Calculated properties

Compound; Symmetry; Functional; Result
CsBiMo2O8; P-3m1; PET-OMat-S (machine-learned potential); "single-crystal elastic constant C44 9.93 GPa; Poisson's ratio ν_H in the Hill approximation 0.284; v_L (polycrystal) 2.968 km s⁻¹; polycrystalline shear wave velocity 1.630 km s⁻¹; Debye temperature from elastic wave velocities 189.7 K"
La2TiBiO6; R3, #146; SevenNet-0 (machine-learned potential); "single-crystal elastic constant C44 28.02 GPa; Poisson's ratio ν_H in the Hill approximation 0.337; v_L (polycrystal) 3.867 km s⁻¹; polycrystalline shear wave velocity 1.918 km s⁻¹; Debye temperature from elastic wave velocities 253.2 K"
TaSi2C3; P3m1, #156; MACE-MPA-0 (machine-learned potential); "single-crystal elastic constant C44 57.25 GPa; Poisson's ratio ν_H in the Hill approximation 0.312; v_L (polycrystal) 6.663 km s⁻¹; polycrystalline shear wave velocity 3.481 km s⁻¹; Debye temperature from elastic wave velocities 508.8 K"
copper gallium oxide; P3m1, #156; MACE-MPA-0 (machine-learned potential); single-crystal elastic constant C44 8.70 GPa